First-principles data

We ran LDA on a 2D form of In2GaSb3Te9 (remark: doubtful) and found that its ionization potential is 5.21 eV.
When P substituting for Se in PdSe2 (Pa-3) (1 in 16) is calculated with PBE, the lattice constant a is 6.239 Å, the mean distance from the doped site to its 4 nearest neighbours is 2.419 Å and the change in volume per atom is -1.370 %.
When neutral interstitial O (O_i) in MoN (P6_3/mmc) (32-atom cell) is calculated with PBE, the density of states within about 0.4 eV of the Fermi level is 0.417 states/eV per atom.
When the (010) surface of Li2TiO3 (Immm) (3.9 Å film) is calculated with PBEsol+U, the ionization potential is 6.03 eV.